First-principles data

The reaction Ru(dmbd)(CO)3 → Ru(dmbd)(CO)2* + CO (Ru(dmbd)(CO)3 = tricarbonyl(2,3-dimethylbutadiene)ruthenium) on clean, unfunctionalized surface of amorphous Al<sub>2</sub>O<sub>3</sub> (lateral cell area: 1.11 nm²) was studied in ωB97M-V//r²SCAN+rVV10 (remark: r2SCAN+rVV10 missed its lab check on barriers; one patch of a glass that a learned potential made), where its activation energy E<sub>a</sub> referenced to the adsorbed state equals 1.45 eV and its apparent activation energy relative to the separated reactants equals 0.31 eV.
The reaction N-H* + HfCp(NMe2)3 → N-Hf(NMe2)3* + CpH (HfCp(NMe2)3 = (cyclopentadienyl)tris(dimethylamido)hafnium) on TiN(111), with a full layer of NH in the places of the next N (0.93 nm² cell) was studied in r²SCAN+rVV10 (remark: this method missed its lab check on barriers; crowded by its periodic images), where its activation energy E<sub>a</sub> referenced to the adsorbed state equals 2.16 eV and its apparent activation energy relative to the separated reactants equals 1.22 eV.
The reaction Mo(NtBu)2(NMe2)* + H2 → MoH(NtBu)2* + HNMe2 on β-Si3N4(0001) with 6.0 OH and 6.0 NH per nm², carrying the product of O-H* + Mo(NtBu)2(NMe2)2 → O-Mo(NtBu)2(NMe2)* + HNMe2 (lateral cell area: 1.50 nm²) was studied in HSE06-D3(BJ)//r²SCAN+rVV10 (remark: not checked against measurements; the adsorbed and transition states count from slightly different forms of the surface; the precursor's own reaction is doubtful; the reference surface relaxed to a lower form; the slab has a lower form), where its activation energy E<sub>a</sub> referenced to the adsorbed state equals 1.51 eV.
The reaction C6H11O* + H2 → C6H12O + H* at a full inhibitor layer of 3-hexyne (bound by hexyne + H* → C6H11*; 2.7 per nm²) on amorphous WO3 with 4.1 OH per nm² (a model of tungsten's native oxide) (1.46 nm² cell) was studied in optB88-vdW//r²SCAN+rVV10 (remark: r2SCAN+rVV10 missed its lab check on layers' densities and losses; one patch of a glass that a learned potential made), where its activation energy E<sub>a</sub> referenced to the adsorbed state equals 2.36 eV, its apparent activation energy relative to the separated reactants equals 2.28 eV, its ΔE<sub>rxn</sub> (separated reactants → adsorbed products) equals 1.15 eV, its ΔE<sub>rxn</sub> (separated reactants → separated products) equals 1.84 eV and its desorption energy of the gaseous by-product equals 0.69 eV.
Within rev-vdW-DF2//r²SCAN+rVV10, the reaction O-H* + RuCp2 → O-Ru(C5H5)* + CpH (RuCp2 = bis(cyclopentadienyl)ruthenium) on α-cristobalite SiO2(101) with 4.9 single silanols per nm² (1.63 nm² cell) (remark: r2SCAN+rVV10 missed its lab check on barriers) is found to have an activation energy E<sub>a</sub> referenced to the adsorbed state of 1.71 eV and an apparent activation energy relative to the separated reactants of 1.01 eV.
Within HSE06-D3(BJ)//r²SCAN+rVV10, the reaction OH* + BuSH → SBu* + H2O (BuSH = butanethiol) on amorphous HfO<sub>2</sub> surface with an OH density of 6.7 nm⁻² (lateral cell area: 1.19 nm²) (remark: r2SCAN+rVV10 missed its lab check on barriers; one patch of a glass that a learned potential made) is found to have an activation energy E<sub>a</sub> referenced to the adsorbed state of 0.64 eV and an apparent activation energy relative to the separated reactants of -0.62 eV.
Within RPBE//r²SCAN+rVV10, the reaction AlMe2(OiPr) → C5H12AlO* + H* (by C-H scission; AlMe2(OiPr) = isopropoxodimethylaluminium) on native-oxide model for ruthenium consisting of a disordered RuO<sub>2</sub> layer on Ru(0001) with 3.8 OH per square nanometre (lateral cell area: 1.57 nm²) (remark: r2SCAN+rVV10 missed its lab check on barriers; a lower, reacted state exists; its electronic state is in doubt; one patch of a glass that a learned potential made; other bonds change too; the adsorbed molecule has a nearly broken bond; the reference surface relaxed to a lower form) is found to have an activation energy E<sub>a</sub> referenced to the adsorbed state of 2.41 eV.
Within rev-vdW-DF2//r²SCAN+rVV10, the reaction [C6H6N]* + MoF6 → F* + [C6H6N]MoF5* at a full inhibitor layer of aniline (bound by aniline → C6H6N* + ½ H2; 2.6 per nm²) on clean molybdenum (110) surface (lateral cell area: 1.54 nm²) (remark: not checked against measurements; the adsorbed precursor is ionized, so this holds only at about one per cell) is found to have an activation energy E<sub>a</sub> referenced to the adsorbed state of 0.87 eV.
Within r²SCAN+rVV10, the reaction [C2H3O2]* + HfCl4 → Cl* + [C2H3O2]HfCl3* at a full inhibitor layer of acetic acid (bound by AcOH → C2H3O2* + ½ H2; 5.2 per nm²) on distorted bare cubic TaN(100) surface (lateral cell area: 1.54 nm²) (remark: not checked against measurements; its electronic state is in doubt; the ideal slab's distortion is peculiar to this cell) is found to have an activation energy E<sub>a</sub> referenced to the adsorbed state of 0.82 eV.
The reaction Ge-H* + HfCp(NMe2)3 → Ge-Hf(C5H5)(NMe2)2* + HNMe2 (HfCp(NMe2)3 = (cyclopentadienyl)tris(dimethylamido)hafnium) on Si<sub>0.5</sub>Ge<sub>0.5</sub>(100)-(2×1) slab with one H adsorbed on each atom of the surface dimers (lateral cell area: 1.22 nm²) was studied in optB88-vdW//r²SCAN+rVV10 (remark: r2SCAN+rVV10 missed its lab check on barriers; one random arrangement of the alloy), where its activation energy E<sub>a</sub> referenced to the adsorbed state equals 0.28 eV and its apparent activation energy relative to the separated reactants equals -0.59 eV.
The reaction Ru(CO)3(tmm·H)* + H2 → Ru(CO)2(tmm·H)(H2)* + CO on Si(100)-(2×1), with one H on each dimer atom, carrying the product of Si-H* + Ru(tmm)(CO)3 → Si-Ru(CO)3(tmm·H)* (1.18 nm² cell) was studied in r²SCAN+rVV10 (remark: not checked against measurements; from a constrained structure, not a true saddle; the precursor's own reaction is doubtful), where its activation energy E<sub>a</sub> referenced to the adsorbed state equals 1.38 eV and its apparent activation energy relative to the separated reactants equals 1.34 eV.
Within ωB97M-V//r²SCAN+rVV10, the reaction O-H* + Ru(EtCp)2 → O-Ru(EtCp)* + EtCpH (Ru(EtCp)2 = bis(ethylcyclopentadienyl)ruthenium) on hydroxylated hexagonal La2O3(0001), with 10.0 OH per nm² (1.20 nm² cell) (remark: r2SCAN+rVV10 missed its lab check on barriers; the slab has a lower form; the surface has many forms, and lower ones may exist) is found to have an activation energy E<sub>a</sub> referenced to the adsorbed state of 2.84 eV and an apparent activation energy relative to the separated reactants of 1.81 eV.
Within optB88-vdW//r²SCAN+rVV10, the reaction Ru(EtCp)2 → C14H17Ru* + H* (by C-H scission; Ru(EtCp)2 = bis(ethylcyclopentadienyl)ruthenium) at a full inhibitor layer of bis(dimethylamino)dimethylsilane (bound by SiMe2(NMe2)2 + H* → SiC4H12N* + C2H7N; 2.0 per nm²), less one molecule per cell, on amorphous MoO3 with 4.1 OH per nm² (a model of molybdenum's native oxide) (1.46 nm² cell) (remark: not checked against measurements; from a constrained structure, not a true saddle; one patch of a glass that a learned potential made; the adsorbed precursor is ionized, so this holds only at about one per cell) is found to have an activation energy E<sub>a</sub> referenced to the adsorbed state of 1.43 eV.
The reaction Ru(dmbd)(CO)3 → Ru(dmbd)(CO)2* + CO* (Ru(dmbd)(CO)3 = tricarbonyl(2,3-dimethylbutadiene)ruthenium) on clean NiAl (110) facet (lateral cell area: 0.92 nm²) was studied in rev-vdW-DF2//r²SCAN+rVV10 (remark: r2SCAN+rVV10 missed its lab check on barriers; a higher saddle may lie on the way; the adsorbed molecule has a nearly broken bond), where its activation energy E<sub>a</sub> referenced to the adsorbed state equals 0.01 eV.
Within optB88-vdW//r²SCAN+rVV10, the reaction Cu(hfac)2 → C10HCuF12O4* + H* (by C-H scission; Cu(hfac)2 = bis(hexafluoroacetylacetonato)copper) at a full inhibitor layer of (dimethylamino)trimethylsilane (bound by SiMe3(NMe2) → SiC5H14N* + ½ H2; 1.9 per nm²) on bare Ru(0001) (1.57 nm² cell) (remark: not checked against measurements; an unconfirmed saddle; the adsorbed precursor is ionized, so this holds only at about one per cell; the inhibitors move aside, over an unknown barrier) is found to have an activation energy E<sub>a</sub> referenced to the adsorbed state of 1.09 eV.
Within rev-vdW-DF2//r²SCAN+rVV10, the reaction Mo(NMe2)4 → Mo(NMe2)3* + NMe2* (Mo(NMe2)4 = tetrakis(dimethylamido)molybdenum) at a full inhibitor layer of aniline (bound by aniline → C6H6N* + ½ H2; 2.7 per nm²), less one molecule per cell, on clean tungsten (110) surface (lateral cell area: 1.48 nm²) (remark: not checked against measurements; a higher saddle may lie on the way; its electronic state is in doubt) is found to have an activation energy E<sub>a</sub> referenced to the adsorbed state of 1.49 eV.